SrAg2AuIn (Imm2) by r2SCAN → electrons per atom (filled shells, Ag 4d) 9.8, band centre from the Fermi level (filled shells, Ag 4d) -4.93 eV, electrons per atom (filled shells, Au 5d) 9.8, band centre from the Fermi level (filled shells, Au 5d) -4.64 eV, electrons per atom (filled shells, In 5s) 1.6, band centre from the Fermi level (filled shells, In 5s) -5.37 eV
Ni1 Sb2 Zr6 (P-62m, No. 189) by r2SCAN → electrons per atom (filled shells, Sb 5p) 3.6, band centre from the Fermi level (filled shells, Sb 5p) -3.59 eV
NiRhP (P-62m) by r2SCAN → electrons per atom (filled shells, Ni 3d) 8.8, band centre from the Fermi level (filled shells, Ni 3d) -2.45 eV, electrons per atom (filled shells, Rh 4d) 8.3, band centre from the Fermi level (filled shells, Rh 4d) -2.96 eV, electrons per atom (filled shells, P 3p) 3.6, band centre from the Fermi level (filled shells, P 3p) -5.84 eV
Pd3 V1 (P63/mmc, No. 194) by r2SCAN → electrons per atom (filled shells, V 3d) 3.7, band centre from the Fermi level (filled shells, V 3d) -1.95 eV, electrons per atom (filled shells, Pd 4d) 9.3, band centre from the Fermi level (filled shells, Pd 4d) -3.20 eV